Computed values

NaCl-type gallium monotelluride, zinc-for-gallium substitution (Zn_Ga), on 1 of 27 sublattice sites
functional: HSE06
remark: doubtful
density of states within about 0.4 eV of the Fermi level: 0.404 states/eV per atom

BaNi4O8 (space group R-3m), tungsten-for-nickel substitution (W_Ni) (site 1 of 2), 25% W-doped
functional: PBEsol
density of states within about 0.4 eV of the Fermi level: 0.344 states/eV per atom
spin polarisation near the Fermi level: 70.80 %
net spin moment of the cell: 4 μB
largest spin moment on one atom: 0.957 μB

Ti6IrPd (space group Pm-3), cobalt-for-iridium substitution (Co_Ir), on 1 of 4 sublattice sites
functional: r2SCAN+rVV10
density of states within about 0.4 eV of the Fermi level: 1.284 states/eV per atom

Zr3RuRh2(10-10) surface (space group P-3m1), 4.0 Å thick film
functional: r²SCAN
density of states within about 0.2 eV of the Fermi level: 0.809 states/eV per atom

ordered YAl0.25Ga0.75O3 (space group P-1)
functional: HLE16
remark: doubtful
hole mass (harmonic mean over directions): 1.402 m_e

Tl4Br3At (space group Cmmm), indium-for-thallium substitution (In_Tl) (next to 2 At and 4 Br), on 1 of 16 sublattice sites
functional: r2SCAN+rVV10
remark: doubtful: it includes the strain energy of another functional's geometry
substitution energy: 0.49 eV

Zr4V8W4C7N (space group Fmm2)
functional: HSE06
remark: doubtful: it includes the strain energy of another functional's geometry
energy of mixing from ZrV2WN2 and ZrV2WC2 in the Pmma structure: 9.635 meV/atom

CaNb6Sn6 (space group P6/mmm), bismuth-for-tin substitution (Bi_Sn) (site 2 of 3), on 1 of 18 sublattice sites
functional: HSE06
substitution energy: 0.31 eV

stannite Ag2CdGeSe4(100) surface, 8.8 Å thick film
functional: PBEsol
calculated smallest direct gap: 0.652 eV

ScVO3 (space group Pnma), (001) surface, 10.0 Å film
functional: GAM
largest spin moment on one atom: 1.892 μB

Fe3CoRh4As8 (space group Cm)
functional: PBEsol
volume: 14.1 Å³ per atom

Rb2LiAlF6(11-20) surface (space group P-3m1), 8.8 Å thick film
functional: HLE16
electron affinity: 2.00 eV

CaMgS2(001) surface (space group Cmcm), 16.4 Å thick film
functional: HISS
electron affinity: 1.45 eV

Ca5Ag4Zn(110) surface (space group P4/mmm), 5.2 Å thick film
functional: HSE06
remark: doubtful: it includes the strain energy of another functional's geometry
surface energy: 0.58 J/m²

IrIn2, (110) film, about 9 Å thick, with Sn for the outermost In
functional: PBEsol
calculated band gap: 0.00 eV

AgIn5S4Se4 (space group P-42m), zinc-for-indium substitution (Zn_In) (next to 2 S and 2 Se), on 1 of 10 sublattice sites
functional: HSE06
calculated widest gap near the Fermi level: 0.756 eV
calculated gap between filled and empty levels: 0.000 eV
largest spin moment on one atom: 0.166 μB

YRu2Zn2C (space group P4/mmm), phosphorus-for-carbon substitution (P_C), on 1 of 4 sublattice sites
functional: MACE-MPA-0 (machine-learned potential)
substitution energy: -1.21 eV

alpha-PbO2 (space group Pbcn), (010) surface, 5.9 Å film
functional: r²SCAN
ionization energy: 7.68 eV

Co3OsGa (space group Cm)
functional: PBEsol
mean distance from Os to its 12 nearest neighbours: 2.529 Å
mean distance from Co to its 12 nearest neighbours: 2.528 Å

Ti6Ga2As(10-10) surface (space group P-62m), 12.1 Å thick film
functional: AM05
density of states within about 0.2 eV of the Fermi level: 1.138 states/eV per atom

LaTlI (space group P-3m1), freestanding sheet, 1L nanosheet
functional: EV93
ionization energy: 3.77 eV

Cs4KAu5 (space group P4/mmm), (110) surface, 11.7 Å film
functional: PET-MAD-S 1.6+D3(BJ) (machine-learned potential)
surface energy: 0.31 J/m²

YIr2O6 (space group P-31m)
functional: LDA
remark: not the ground state
magnetic moment: 0.00 μB per atom

HfCuSiAs (space group P4/nmm)
functional: PBEsol
volume: 15.5 Å³ per atom

FeCoNi6 (space group Fm-3m)
functional: r²SCAN
density of states within about 0.4 eV of the Fermi level: 0.820 states/eV per atom
spin polarisation near the Fermi level: -67.59 %
shear modulus (Hill average): 108.1 GPa
Young's modulus (Hill average): 277.8 GPa
elastic constant C11: 305.4 GPa
elastic constant C12: 170.3 GPa

TiPdAu2 (space group Pmmn), (100) surface, 9.4 Å film
functional: TM
density of states within about 0.2 eV of the Fermi level: 0.764 states/eV per atom

MoPd5, slab cut parallel to the (10-10) plane, film thickness ca. 8 Å, Miller–Bravais indices {11-20} in the hexagonal parent, Ag substitution at the outermost Pd positions
functional: PBEsol
work function: 4.57 eV

CaCu3SiGe3O12 (space group R-3)
functional: HSE06
bulk modulus: 247 GPa

n = 2 Ruddlesden–Popper Sr3Ti2O7, arsenic-for-oxygen substitution (As_O) (site 2 of 3), on 1 of 14 sublattice sites
functional: HSE06
calculated widest gap near the Fermi level: 1.119 eV
calculated gap between filled and empty levels: 0.000 eV
net spin moment of the cell: 1 μB
largest spin moment on one atom: 0.408 μB
measured: undoped Sr3Ti2O7 (layered perovskite, I4/mmm): band gap = 3.2 eV

SrCaMgP2(010) surface (space group Cmc21), 8.2 Å thick film
functional: HSE06
electron affinity: 1.69 eV

La4PTe3 (space group C2/m)
functional: PBEsol
lattice constant a: 7.602 Å
lattice constant b: 4.378 Å
lattice constant c: 15.13 Å
density: 6.487 g/cm³
mean distance to the nearest neighbour: 3.100 Å
mean distance from P to its 6 nearest neighbours: 2.969 Å

RhPdBi4(101) surface (space group P4/mmm), 11.6 Å thick film
functional: r2SCAN+SOC
work function: 4.16 eV